First-principles data

r2SCAN+rVV10//rev-vdW-DF2 run on H2O on Ru(10-15) with 1.2 chd nm⁻² preadsorbed, 1.69 nm² cell, chd: 1,3-cyclohexadiene (remark: the same calculation in rev-vdW-DF2 missed its lab check on clean surfaces; the clean surface's cell may differ in width) finished: change in adsorption energy from the clean surface (positive if weaker) = 0.21 eV
rev-vdW-DF2 run on HCOOH adsorbed on Rh(111) precovered with 3.0 CH2CHCH2 per nm², 1.01 nm² cell (remark: this method missed its lab check on clean surfaces; an adsorbed state may be short-lived) finished: change in adsorption energy from the clean surface (positive if weaker) = 0.12 eV
RPBE//rev-vdW-DF2 run on Cu(dmap)2 adsorbed on Al-terminated θ-CuAl2(001) precovered with 1.1 dmap per nm², 1.83 nm² cell, dmap: 1-dimethylamino-2-propoxide (remark: the same calculation in rev-vdW-DF2 missed its lab check on clean surfaces; the surface itself rearranges; a bond is so stretched that an adsorbate may be little more than its pieces; the clean surface was searched harder than the layer; it binds differently on the clean surface) finished: change in adsorption energy from the clean surface (positive if weaker) = 0.92 eV
RPBE//rev-vdW-DF2 run on HCOO(ads) on Ir(211) with an initial EtCp coverage of 1.6 per nm², cell cross-section 1.82 nm^2 (remark: the same calculation in rev-vdW-DF2 missed its lab check on clean surfaces; the clean surface's cell may differ in width) finished: change in adsorption energy from the clean surface (positive if weaker) = 0.10 eV
r2SCAN+rVV10//rev-vdW-DF2 run on N/Mo(110) (EtCp precoverage 2.3 nm⁻²), cell cross-section 1.75 nm^2 (remark: the same calculation in rev-vdW-DF2 missed its lab check on clean surfaces; the clean surface's cell may differ in width) finished: change in adsorption energy from the clean surface (positive if weaker) = 0.01 eV
RPBE//rev-vdW-DF2 run on Ru(C6H6)(chd) adsorbed on Al-terminated RuAl(100) precovered with 1.9 CH3CH(CH2)CH3 per nm², 1.61 nm² cell, chd: 1,3-cyclohexadiene (remark: the same calculation in rev-vdW-DF2 missed its lab check on clean surfaces; it binds differently on the clean surface) finished: change in adsorption energy from the clean surface (positive if weaker) = 0.45 eV
optB88-vdW//rev-vdW-DF2 run on SiH3CH3 adsorbed on Si-terminated MnP-type RhSi(011) (axes b < a < c) precovered with 4.4 PF3 per nm², cell cross-section 1.58 nm^2 (remark: the same calculation in rev-vdW-DF2 missed its lab check on clean surfaces; it binds differently on the clean surface) finished: change in adsorption energy from the clean surface (positive if weaker) = 0.04 eV
optB88-vdW//rev-vdW-DF2 run on atomic I adsorbed on Co/Si-terminated CoSi(100) precovered with 0.6 iPr-dad per nm², 1.56 nm² cell, iPr-dad: 1,4-diisopropyl-1,4-diazabutadiene (remark: the same calculation in rev-vdW-DF2 missed its lab check on clean surfaces; the clean surface's cell may differ in width) finished: change in adsorption energy from the clean surface (positive if weaker) = -0.21 eV
optB88-vdW//rev-vdW-DF2 run on SiH3Cl on Si-terminated NiSi2(111) with 15.6 Ni atoms per nm² preadsorbed, cell cross-section 1.15 nm^2 (remark: the same calculation in rev-vdW-DF2 missed its lab check on clean surfaces; it binds differently on the clean surface) finished: change in adsorption energy from the clean surface (positive if weaker) = -1.24 eV
optB88-vdW//rev-vdW-DF2 run on MoF5 adsorbed on Si-terminated tetragonal MoSi2(112) precovered with 6.5 Cl per nm², 1.24 nm² cell (remark: the same calculation in rev-vdW-DF2 missed its lab check on clean surfaces; the surface itself rearranges; the layer rearranges into a higher form than its reference, and a lower one may exist; may include a further rebuilding of the surface; it binds differently on the clean surface) finished: change in adsorption energy from the clean surface (positive if weaker) = 1.51 eV
optB88-vdW//rev-vdW-DF2 run on Si2H6 adsorbed on Si-terminated CoSi2(111) precovered with 4.0 (Cp) per nm², 1.49 nm² cell (remark: the same calculation in rev-vdW-DF2 missed its lab check on clean surfaces; the layer has a lower arrangement that the search missed; the clean surface's cell may differ in width) finished: change in adsorption energy from the clean surface (positive if weaker) = -0.12 eV
optB88-vdW//rev-vdW-DF2 run on SiH3SiH2 on Si-terminated NbSi2(10-12) with 5.2 I atoms per nm² preadsorbed, cell cross-section 1.53 nm^2 (remark: the same calculation in rev-vdW-DF2 missed its lab check on clean surfaces; the layer rearranges into a higher form than its reference, and a lower one may exist; an adsorbed state may be short-lived; the clean surface was searched harder than the layer) finished: change in adsorption energy from the clean surface (positive if weaker) = 0.27 eV
optB88-vdW//rev-vdW-DF2 run on NiCp(NO) adsorbed on Al/Ni-terminated NiAl(110) precovered with 12.8 Al per nm², cell cross-section 0.94 nm^2 (remark: the same calculation in rev-vdW-DF2 missed its lab check on clean surfaces; the surface itself rearranges; it binds differently on the clean surface) finished: change in adsorption energy from the clean surface (positive if weaker) = -1.34 eV
r2SCAN+rVV10//rev-vdW-DF2 run on MoO2Cl adsorbed on Si-terminated Mo3Si(110) precovered with 17.7 Si per nm², 1.35 nm² cell (remark: the same calculation in rev-vdW-DF2 missed its lab check on clean surfaces; the search may have missed a lower arrangement of the layer; the clean surface was searched harder than the layer) finished: change in adsorption energy from the clean surface (positive if weaker) = 0.43 eV
optB88-vdW//rev-vdW-DF2 run on SiH2CH3 adsorbed on a Ni/Si-terminated NiSi(111) slab already carrying 1.9 Me-amd per nm², 1.54 nm² cell, Me-amd: N,N'-dimethylacetamidinate (remark: the same calculation in rev-vdW-DF2 missed its lab check on clean surfaces; the layer rearranges into a higher form than its reference, and a lower one may exist; the search may have missed a lower arrangement of the layer; the clean surface's cell may differ in width) finished: change in adsorption energy from the clean surface (positive if weaker) = 0.14 eV